formula; symmetry; system; theory; remark; result
Mg2SeBr2; R-3m, #166; -; r²SCAN+rVV10; without LO-TO splitting; highest zone-center phonon frequency 338 cm⁻¹
SiP2S6; R3, #146; -; r²SCAN+rVV10 and r²SCAN; -; "electron Frohlich coupling 0.632; electron polaron binding 27 meV; electron polaron mass 0.50 m_e; hole Frohlich coupling 1.28; hole polaron binding 55 meV; hole polaron mass 2.1 m_e"
NaGe3P3; Pmc21; -; HSE06 + spin-orbit coupling; -; undoped conductivity over relaxation time (900 K) 9.9e-05 ×10¹⁸ per Ω m s
Cs2NaAl3F12; R-3m; holes; HSE06 + spin-orbit coupling; The holes are so heavy that they may hop rather than move in bands, which the calculation assumes; "Seebeck coefficient at 300 K (doping 1e+18 per cm³) 829 μV/K; Seebeck coefficient at 300 K (doping 1e+19 per cm³) 630 μV/K; Seebeck coefficient at 300 K (doping 1e+20 per cm³) 432 μV/K; Seebeck coefficient at 300 K (doping 1e+21 per cm³) 232 μV/K"